formula & space group & functional & remark & E$_{form}$ [eV per atom] \\
\hline
Nb1 S8 Ta1 W2 & P1 & revPBE & doubtful: it includes the strain energy of another functional's geometry & -0.78 \\